Calculated properties

Within r2SCAN+DMFT at 600 K with J = 1.1 eV and a fixed double counting, paramagnetic, with an assumed rate for phonons, rhombohedral AlFe3Tb2 (space group R-3m, #166) (j: 1.1, double counting: fixed, bands: r2scan, kelvin: 600) is found to have a paramagnetic-state electrical resistivity at 600 K from dynamical mean-field theory of 121 uOhm cm.
Within DFT-HSE06, Gd3ScO6 (space group Cmc21) is found to have a theoretical energy band gap of 5.2 eV.
PrRhGe3 (space group I4mm) was studied in DFT-r2SCAN, where its G equals 49 GPa and its Young modulus equals 127 GPa.
Within DFT-r2SCAN, monoclinic TiSi2O6 (space group C2/c, #15) is found to have a r2SCAN-BTE κl ∥ a at 300 K of 9.01 W m⁻¹ K⁻¹, a lattice contribution to the thermal conductivity along b at 300 K (Boltzmann transport, r2SCAN meta-GGA) of 9.25 W m⁻¹ K⁻¹, a lattice thermal conductivity κL in the c direction at 300 K from the phonon BTE with the r2SCAN functional of 13.76 W m⁻¹ K⁻¹, a phonon mean-free-path at a normalised accumulated thermal conductivity of 0.5 at 300 K (Peierls–Boltzmann equation, r²SCAN) of 32.4 nm, a κL (avg., isotopically pure, 300 K, r2SCAN-BTE) of 10.72 W m⁻¹ K⁻¹ and a Γ_4ph/Γ_total of heat-carrying phonons at 300 K (r2SCAN, BTE) of 10.9 %.
chalcopyrite SnMgAs2 was studied in strained cells' levels (r2SCAN, without spin-orbit coupling), where its electron deformation potential equals 4.3 eV.
monoclinic CdCu2GeTe3S (space group Cm, #8) was studied in DFT-r2SCAN, where its D_calc equals 5.76 g/cc, its decomposition energy (negative if stable) equals 35 meV/atom and its cohesive energy (E_coh) equals 3.09 eV/atom.
orthorhombic Sc2YSb (space group Cmcm, #63) was studied in DFT-r2SCAN, where its root-mean-square band velocity at EF equals 1.43 10⁵ m/s, its intraband plasma frequency for a-axis polarisation equals 1.03 eV, its ωp,b equals 0.88 eV and its plasma frequency ωp along c equals 1.18 eV.
rhombohedral Al2Hf5C3 (space group R-3m, #166) (wavelength: 633, thickness: 10) was studied in DFT-PBEsol, where its minimum plasma energy over polarizations equals 1.73 eV, its principal plasma energy ratio ħω_p,mid/ħω_p,max equals 1, its optical reflectance for 633 nm light equals 45 %, its plasmonic quality factor −ε1/ε2 at 633 nm equals 0.00, its lightness index L* equals 71 and its a* (CIE 1976 L*a*b*) equals 2.
orthorhombic Sc5Si2Te2 (space group Cmce, #64) was studied in r2SCAN, quasi-harmonic to first order, where its mean linear thermal expansion coefficient at 300 K from r2SCAN equals 12.8 10⁻⁶/K, its mean linear CTE (300–1000 K, r2SCAN) equals 13.5 10⁻⁶/K, its thermodynamic Gruneisen parameter γth at T = 300 K from the r2SCAN meta-GGA equals 1.54 and its thermal pressure coefficient αK_T at 300 K calculated with r²SCAN equals 2.81 MPa/K.
Within G₀W₀@r2SCAN, with spin-orbit coupling where it matters, at 300 K, rhombohedral InCdAsS (space group R3m, #160) is found to have a hole DOS effective mass (G0W0) of 0.35 m0.
Within HSE06+D3, tetragonal AlGaAg2Te4 (space group I-4, #82) is found to have a theoretical energy band gap of 1.8 eV.
Within r2SCAN+D4, an orthorhombic ScSe5(041) slab (space group Cmcm, #63) is found to have an E_vac − EF of 5.2 eV.
Within Meep, on r2SCAN+D4, trigonal Bi3Se2S (space group P-3m1, #164) is found to have a WGP ER (λ = 193 nm) of 5.2 dB and a WGP transmission T (λ = 193 nm) of 18 %.
Within DFT-r2SCAN, rhombohedral molybdenum triboride (space group R-3m, #166) is found to have a majority-minus-minority spin polarisation of the current of 0.00 %, a ħω_p (minimum over directions) of 2.96 eV, a highest Drude plasma frequency along any direction of 3.00 eV, a ρλ product of 31.3 10⁻¹⁶ Ω m², a (ρλ)_min (best transport axis) of 30.4 10⁻¹⁶ Ω m² and a ρ0λ along the worst transport axis of 33.3 10⁻¹⁶ Ω m².
Within DFT-r2SCAN, zircon-type scandium orthovanadate is found to have a me* of 1.13 m0.
orthorhombic magnesium germanium nitride was studied in r2SCAN's bands fitted to HSE06's (with spin-orbit coupling), where its HSE06 band gap of the underlying bands, including spin–orbit coupling equals 4.18 eV.
cubic PaCaF6 (space group Fm-3m, #225) was studied in DFT-r2SCAN (remark: the magnetic order is undecided), where its largest atom-resolved magnetic moment equals 0.80 Bohr magnetons, its magnetisation μ0M equals 0.07 T and its min(E_non-FM) − EFM equals 0.0 meV per magnetic atom.
hexagonal AlPtMn (space group P6_3/mmc, #194) was studied in Meep, on r2SCAN, where its WGP ER (λ = 248 nm) equals 24.9 dB and its WGP transmission T (λ = 248 nm) equals 44 %.
Within DFT-r2SCAN, Zr3ON (space group R-3) is found to have a formation energy of -2.0 eV/atom.
hexagonal WSm3O6Cl3 (space group P6_3/m, #176) was studied in r2SCAN+rVV10, where its G equals 64 GPa and its Young modulus equals 161 GPa.
Within r2SCAN+rVV10, InSn2I5 (space group I4/mcm) is found to have a D_calc of 5.60 g/cc, a decomposition energy (negative if stable) of 12 meV/atom and a cohesive energy (E_coh) of 2.62 eV/atom.
monoclinic Mo2ZnO7 (space group P2_1, #4) was studied in HSE06 with independent particles, at long wavelengths, where its long-wavelength birefringence in the independent-particle approximation with HSE06 bands equals 0.100 and its zero-frequency refractive index n(0) from HSE06 bands in the IPA equals 1.84.
Within r2SCAN+rVV10, rhombohedral Hg5Se4S (space group R3m, #160) is found to have a net magnetization of 0.0 Bohr magnetons per atom.
Within r2SCAN+rVV10, a tetragonal InZr3(101) slab (space group P4/mmm, #123) is found to have a specific surface energy of 1.8 J/m^2.
Within PBEsol, for the best-conducting or the mean polarisation, Ti3Al (space group P63/mmc) (wavelength: 633, thickness: 10) (remark: above a zero of ε1 at 1.59 eV that is too damped to count) is found to have an energy of the first plasmon for the polarisation of highest conductivity or averaged over polarisations of 16.05 eV.
monoclinic Ca2BN (space group P2_1/c, #14) was studied in DFT-r2SCAN, where its G equals 19 GPa and its Young modulus equals 51 GPa.
Within HSEsol, tetragonal Bi2Ba5O2 (space group P4/mmm, #123) is found to have a theoretical lowest direct bandgap of 0.61 eV, a D_calc of 6.33 g/cc and a decomposition energy (negative if stable) of 38 meV/atom.
Within HSE06, on the structure from r2SCAN, rock-salt magnesium monoxide is found to have a high-frequency dielectric constant (HSE06) of 2.97. In experiments on it, the electronic permittivity is 3 (from n squared).
monoclinic In2Mg3S6 (space group C2/m, #12) was studied in DFT-PBEsol, where its net magnetization equals 0.0 Bohr magnetons per atom.
Within r2SCAN+rVV10, for the best-conducting or the mean polarisation, monoclinic Bi2Sn5In2 (space group C2/m, #12) is found to have an energy of the first plasmon for the polarisation of highest conductivity or averaged over polarisations of 13.29 eV.
orthorhombic BeCoZr (space group Cmcm, #63) was studied in r2SCAN, harmonic, where its maximum phonon frequency (r2SCAN) equals 494 cm⁻¹, its softest cell-doubling zone-boundary phonon in r2SCAN (imaginary frequencies given as negative) equals 83 cm⁻¹, its first phonon band gap edge ratio from r2SCAN (upper/lower, 1 when there is no gap) equals 1.46 and its r2SCAN harmonic volumetric specific heat at 298 K equals 2.667 MJ/(m³·K).
SmAg3Se3 (space group R-3) was studied in DFT-HSE06 (remark: 4f levels left out), where its theoretical energy band gap equals 1.6 eV.